First-principles data

hybrid DFT (HSE06) run on TaNb2AsO10 in Pm finished: computed bandgap = 1.77 eV
HSE06@PBE run on Ge5SnN8 in I-4 finished: computed bandgap = 2.73 eV